{"formula": "clean AlN(11-20)", "case": "neutral Sn atom on Al's site, 1.07 nm² cell", "xc": "r²SCAN+rVV10", "remark": "this method missed its lab check; the reference has a trapped carrier, so it depends on that one's depth", "ΔE_seg from layer 5 to the surface layer (negative = favourable) [eV]": -3.15, "segregation energy from the fifth atomic layer to the second atomic layer (negative if favourable) [eV]": -0.74, "ΔE_seg from layer 5 to layer 3 (negative = favourable) [eV]": -0.60, "segregation energy from the fifth atomic layer to the fourth atomic layer (negative if favourable) [eV]": -0.16}
{"formula": "H-covered diamond(110)", "case": "neutral Al atom on C's site, 1.07 nm² cell", "xc": "rev-vdW-DF2//r²SCAN+rVV10", "remark": "r2SCAN+rVV10 missed its lab check", "segregation energy to the first atomic layer from the fifth (negative values favor segregation) [eV]": -3.51, "segregation energy, E(atomic layer 3) − E(atomic layer 5) [eV]": -0.37, "ΔE_seg from layer 5 to layer 4 (negative values favour segregation) [eV]": -0.07, "segregation energy from the fifth atomic layer to the top atomic layer, with that site's H gone to the gas as ½ H2 (negative if favourable) [eV]": -2.84}
{"formula": "H-saturated diamond(110)", "case": "neutral N atom on C's site, 1.07 nm² surface cell", "xc": "r²SCAN+rVV10", "remark": "this method missed its lab check; a carrier lies partly on the slab's underside; its electronic state is in doubt; the deep dopant isn't neutral, so it depends on that reference", "segregation energy to the first atomic layer from the fifth (negative values favor segregation) [eV]": -0.43, "E_seg from atomic layer 5 to atomic layer 2 (negative if favourable) [eV]": -0.11, "segregation energy, E(atomic layer 3) − E(atomic layer 5) [eV]": -0.05, "ΔE_seg from layer 5 to layer 4 (negative values favour segregation) [eV]": -0.01, "segregation energy from the fifth atomic layer to the top atomic layer, with that site's H gone to the gas as ½ H2 (negative if favourable) [eV]": -2.37}